Computed values

compound; space group; case; functional; remark; result
Au6InSn; Pmmm; -; rMS-RPBEl; doubtful: it includes the strain energy of another functional's geometry; relative energy E_rel (reference: I4/mmm ordering) 2.007 meV/atom
Al3 Co2; P-3m1; -; PBEsol; -; enthalpy of formation -0.46 eV/atom
Ir1 Mn1 Zn4; Immm; -; r2SCAN; not the ground state; "density ρ 10.24 g/cm^3; average nearest-neighbour interatomic distance 2.493 Å; unit cell dimension a 4.250 Å; unit-cell edge length b 5.341 Å; c-axis length 7.266 Å; average of the 14 shortest interatomic distances from the Ir site 2.764 Å"
Ta2O5; C2/m; -; MN15-L; -; direction-averaged hole mass mh (harmonic mean) 1.265 m_e
Li1 O4 Rb1 W1; P63; -; PBEsol; -; atomic volume 18.2 Å³ per atom
Co1 Ru2 Sb1; Fm-3m; -; r2SCAN-L; -; magnetic moment per atom 0.55 μB per atom
In2 Mn1 O6 Sn1; R3; under biaxial strain of +3% in the (10-10) plane, other dimensions fixed; r2SCAN-L; -; magnetic moment per atom 0.50 μB per atom
NiAs-type TiS; -; under an applied pressure of 3 GPa; LDA; doubtful: the average over energy may be far from the value at the Fermi level itself, and can even change the other way; density of electronic states g(E) within roughly 0.2 eV on either side of the Fermi level 0.545 states/eV per atom
VPt2S6; R-3; spins alternating (10-11) planes; HISS; doubtful: the run may have ended in a false, metastable or unconverged electronic or spin state; calculated energy gap 0.00 eV
C5 Fe1 Se5; C2/c; under biaxial strain of +2% in the (100) plane, other dimensions fixed; MS-PBEl; -; calculated energy gap 1.74 eV
Ag1 Ti2 Zr2; Cmmm; -; r2SCAN; -; "density of electronic states g(E) within roughly 0.2 eV on either side of the Fermi level 1.077 states/eV per atom; G_Hill 41.55 GPa; VRH Young's modulus 109.8 GPa; Hill-averaged Poisson ratio 0.321; polycrystalline longitudinal sound velocity 4.905 km s⁻¹; polycrystalline shear wave velocity 2.519 km s⁻¹"
Mg1 Pb3 S4; P4/mmm; under biaxial strain of +3% in the (001) plane, other dimensions fixed; optB86b-vdW; -; average electron effective mass 0.17 m_e
Hf1 Ni7; P-6m2; -; r2SCAN; -; enthalpy of formation -0.12 eV/atom
Fe2 Pd2 Pt3; C2/m; -; EAM (force field); -; "G_Hill 61.67 GPa; VRH Young's modulus 170.4 GPa; Hill-averaged Poisson ratio 0.381; polycrystalline longitudinal sound velocity 4.512 km s⁻¹; polycrystalline shear wave velocity 1.976 km s⁻¹; Debye temperature from elastic constants 277.9 K"
wurtzite InN; -; under +2.25% shear between [1-100] and [11-20]; PET-OMat-S (machine-learned potential); -; "ΔE vs. the undeformed cell 1.440 meV/atom; shearing stress 1.269 GPa"
Ni1 Pd2 Sn4; Cm; -4.5% (010) biaxial strain; r2SCAN; -; "density of electronic states g(E) within roughly 0.2 eV on either side of the Fermi level 0.369 states/eV per atom; ΔE vs. the undeformed cell 42.85 meV/atom; mean biaxial stress (tension positive) -8.586 GPa"